formula, system, method, remark, result
a-InGaZnO (In:Ga:Zn = 3:1:1), "O atom (bonded to 3 In; 3.27 Å from the defect) at an O vacancy holding one H (charge +1; as H on metal; the missing O was bonded to 2 In and 2 Zn; nearest metals Zn at 2.0 Å, In at 2.1 Å, In at 2.4 Å, Zn at 2.6 Å and Zn at 3.1 Å)", r2SCAN, such values missed their lab check; a learned potential made the glass, ¹⁷O quadrupole coupling constant (C_Q) 6.19 MHz; η (EFG) 0.26
a-InGaZnO (In:Ga:Zn = 1:4:1), "O vacancy (charge +1; the missing O was bonded to 1 In and 2 Ga; nearest metals Ga at 1.5 Å, Ga at 1.8 Å, In at 2.2 Å, Ga at 3.4 Å and In at 3.4 Å)", HSE06 on r2SCAN geometries, not checked against measurements; a learned potential made the glass; this form is never the stable one in HSE06, "rms width of the whole ESR spectrum from In, Ga and H hyperfine coupling 49.2 mT; standard deviation of the full EPR spectrum due to In, Ga and H hyperfine splittings excluding the largest-contributing nucleus 32.5 mT; PR_spin (fraction of cell, ≈170 atoms) 0.042"
Cu on In's site with added H near the interface of amorphous Al2O3 on bixbyite In2O3(001), 3.7 Å into the bixbyite In2O3 from interface 1, r2SCAN, one site in one model; not checked against measurements, "energy required to remove the H atom to a free neutral atom at fixed defect charge 0 4.01 eV; energy required to remove the H atom to a free neutral atom at fixed defect charge -1 2.73 eV; BE w.r.t. free H atom (EF at bixbyite In2O3 VB edge, positive = bound) 4.80 eV; E_bind(H) (isolated-atom reference, exothermic positive, EF at midgap of bixbyite In2O3) 4.01 eV; energy released on binding a free H atom with the Fermi level at the bottom of the conduction band of bixbyite In2O3 3.69 eV"
gaseous PtF5, 10 Pa in 100 Pa N2, unimolecular rate theory on ωB97M-V//PBE0-D3(BJ), "this method missed its lab check on main-group rates; unsure, as CCSD(T) disagrees; spin-orbit coupling is treated only roughly", "upper-limit log10 k_tot (k_tot in s⁻¹), single-step unimolecular dissociation, all channels, 100 °C -2.6; upper-limit log10 k_tot (k_tot in s⁻¹), single-step unimolecular dissociation, all channels, 200 °C 0.5; upper-limit log10 k_tot (k_tot in s⁻¹), single-step unimolecular dissociation, all channels, 300 °C 2.4; upper-limit log10 k_tot (k_tot in s⁻¹), single-step unimolecular dissociation, all channels, 400 °C 3.6; temperature at which the upper bound on the total single-step unimolecular decomposition rate constant reaches 0.01 s⁻¹ 115 °C"
Al(CH3)BrCl(ads) → Al(CH3)Br(ads) + Cl(ads) on Al-terminated Al3Ta(110), -, harmonic transition-state theory on RPBE//rev-vdW-DF2, no saddle was found on the path, log10 kf(200 °C) in s⁻¹ 9.6; log10 kf(300 °C) in s⁻¹ 10.4; log10 kf(400 °C) in s⁻¹ 10.9; common logarithm of the reaction probability per molecule striking the surface from the gas at 300 °C 0.0
formation of P(O)(OH)2(OInCl2(H2O)) and PH3 from H3PO4 and InCl2(PH2)(H2O) in water, "solutes in molecular (undissociated) form, 1 M in pure water, implicit solvation only", ωB97M-V/C-PCM//B3LYP-D4, checked against only a few measurements, reaction free energy at 25 °C -6.9 kJ mol⁻¹
reaction Mo(CH2CHCH2)Cp(CO)2(g) + 3 chd(g) → Mo(s) + 3 C6H6(g) + 8/3 CH3CHCH2(g) + 2 CO(g), "chd: 1,3-cyclohexadiene", ωB97M(2) with measured sublimation enthalpies, the same calculation in ωB97M-V missed its lab check, ΔH(298 K) of reaction -0.78 eV
5-layer stack of BN in Ab Ca Ab Bc Ca stacking, "stacking written from the bottom layer up, anion sites capitalized", HSE06 on r2SCAN+rVV10 geometries, not checked against measurements, calculated band gap 5.46 eV
free-standing (011) slab of polar orthorhombic (Pca21) ZrO2 with 8 cation layers, "polar axis [001], coverage of 4 H2O per 38 Å² on each face, with 1 H⁺ per 38 Å² shifted from the positive face to the negative face", r2SCAN+rVV10, not checked against measurements, ⟨d_bond⟩ in cation layer 7 from the P+ face 2.148 Å; ⟨d_bond⟩ in cation layer 8 from the P+ face 2.134 Å
InGaZnO4 in a low-density amorphous state at 5.24 g/cm³, "O atom (bonded to 2 In and 1 Ga; 3.11 Å from the defect) at an O vacancy (charge +2; the missing O was bonded to 1 In, 1 Ga and 2 Zn; nearest metals In at 2.3 Å, Zn at 2.4 Å, Zn at 2.5 Å, Ga at 2.8 Å and Zn at 3.4 Å)", r2SCAN, "not checked against measurements; a learned potential made the glass; without the cell's charged background, about 0.2 eV higher per unit of positive charge; with the core hole its sign may differ", "ΔEB(O 1s, initial state) with respect to the pristine-film O average 0.64 eV; ΔEB(O 1s, initial state) with respect to the same site in the defect-free cell 0.11 eV"
amorphous Ta2O5 with 4.7 OH per nm², "reaction Hacac → acac* + H* (by O-H scission; Hacac = acetylacetone (enol)), 1.27 nm² cell", r2SCAN+rVV10, not checked against measurements; one patch of a glass that a learned potential made; the product is barely a minimum; the slab has a lower form, adsorbed-product state energy with respect to the isolated reactants -1.16 eV
pristine NiAl(110), "C atom (bonded to 2 H, N and C; one of 2 alike) of intact adsorbed HNEt2, at a coverage of 1.08/nm²", RPBE ΔSCF on r2SCAN+rVV10 geometries, "its lab check passed, but had no case like this; the hole is probably overscreened in this small cell", "C 1s binding energy (referenced to the Fermi level, calibrated to one measured line) 286.01 eV"
gas-phase ligand-exchange TS for TiCl4 + SiH2Cl2 → TiHCl3 + SiHCl3, singlet PES, ωB97X-D3(BJ), -, r(Si–Cl) for the bond being formed 2.26 Å; Mayer bond order between the bond-forming Si and Cl atoms 0.70
gas-phase dissociative ionization e⁻ + HfCpCl → HfCp⁺ + Cl + 2 e⁻, -, B2GP-PLYP-D3(BJ)//ωB97X-D3(BJ), not checked against measurements; a ground state's spin is unsure, thermodynamic threshold energy at 0 K 11.45 eV
TiF* dissociation to Ti* + F* at the N/Ti-terminated TiN(100) surface, -, RPBE//rev-vdW-DF2, this method puts whole depositions too far uphill, ΔE_rxn (species adsorbed separately) 1.22 eV
gas-phase ion-pair formation e⁻ + HfCp2F2 → HfCp2F⁺ + F⁻ + e⁻, -, ωB97M-V//ωB97X-D3(BJ), not checked against measurements, thermodynamic threshold energy at 0 K 8.73 eV